Computed values

Ni2Ti2GeSi3 (Pm) (+1% equibiaxial strain in (001)) was studied in DFT-PBE, where its first-shell Ti bond distance (max.) equals 3.088 Å and its strain along the (001) plane normal equals -0.875 %.
As measured, unstrained Li2SiO3 (Cmc21) has a refractive index of 1.591 (single crystal, at 589 nm, in the basal plane). Within DFT-r2SCAN, Li2SiO3 (dilithium metasilicate) (Cmc2_1) (-2.4% equibiaxial strain in (100)) is found to have a lowest Γ-point phonon frequency excluding acoustic modes (imaginary reported as negative) of 218.7 cm^-1, a ⟨ε∞⟩ of 2.584 and a polarization-averaged long-wavelength refractive index of 1.607.
Within DFT-PBE, GaTlMg10 (C2) is found to have a cell length a of 10.80 Å, a lattice parameter b of 5.512 Å, a lattice parameter c of 9.547 Å, a theoretical density of 3.186 g/cc, an average nearest-neighbour interatomic distance of 3.092 Å and a cell angle beta (conventional cell) of 108.5 degrees.
AuNi2Ge (Fm-3m) was studied in MACE-MPA-0 (machine-learned potential), where its lowest Γ-point phonon frequency excluding acoustic modes (imaginary reported as negative) equals 123.9 cm^-1.
GaInP2 (Cm) was studied in DFT (LDA), where its atomic volume equals 22 Å³ per atom.
Al5P3Sb2 (R3m) (using the Al5P3As2 cell parameters) was studied in DFT-PBE (remark: doubtful: the gap is so narrow that the bands may be crossed or inverted), where its calculated energy gap equals 0.0 eV.
BiFeZr2Te2 (P-4m2) ((001) biaxial strain, ε∥ = +3%, ε⊥ = 0) was studied in DFT-PBEsol, where its DOS within ~0.2 eV of EF equals 0.830 states/eV per atom, its electron spin polarization in an energy window around EF equals -21.95 %, its maximum spin magnetic moment on a single atom equals 2.572 μ_B and its average in-plane stress (σxx + σyy)/2 (tensile > 0) equals 5.472 GPa.
Within DFT-PBE, TiHf2GeSi4 (Pm) (uniaxially strained by -1.2% along [010]) is found to have a DOS within ~0.2 eV of EF of 0.442 states/eV per atom, an E_strained − E_unstrained of 1.172 meV atom⁻¹ and an applied uniaxial stress (σ > 0 for tension) of -1.871 GPa.
NbZrHf2O8 (Pmm2) (uniaxially strained by +0.75% along [100]) was studied in SevenNet-l3i5 (machine-learned potential), where its atomic volume equals 11 Å³ per atom.
Within DFT-PBE, ScInN2 (R-3m) is found to have a lowest Γ-point phonon frequency excluding acoustic modes (imaginary reported as negative) of 124.2 cm^-1 and a ⟨ε∞⟩ of 9.180.
Within DFT-r2SCAN, NiZnLiF6 (P-31c) is found to have a net magnetization of 0.0 μB/atom.
Within DFT-PBE, a free-standing 2D crystal of HfS2 (hafnium disulphide) (isotropic in-plane strain of +0.75%) is found to have a lowest Γ-point phonon frequency excluding acoustic modes (imaginary reported as negative) of 140.3 cm^-1.
Within MACE-MPA-0 (machine-learned potential), In2CO (P4/mmm) is found to have a lowest Γ-point phonon frequency excluding acoustic modes (imaginary reported as negative) of -44.02 cm^-1.
Within DFT-PBEsol, AlNi6Co (P4/mmm) is found to have an atomic volume of 11 Å³ per atom.
HgCdMgTe3 (P3m1) was studied in r2SCAN+rVV10, where its bulk modulus B equals 41 GPa.
TiTlCsBr6 (P3m1) was studied in DFT-PBE (remark: doubtful), where its hole effective mass (harmonic mean over directions) equals 1.671 mₑ.